Compound  Space group  Functional  Density of states within about 0.2 eV of the Fermi energy [states/eV per atom]
HfPtTe4  #10  SCAN  0.275